Calculated properties

formula; space group; functional; theoretical energy gap including spin-orbit interaction [eV]; crystallographic density D_x [g cm⁻³]; energy relative to competing phases [meV atom⁻¹]
Zr7SnO8Se8; R3; r2SCANh; 1.59; 6.26; 124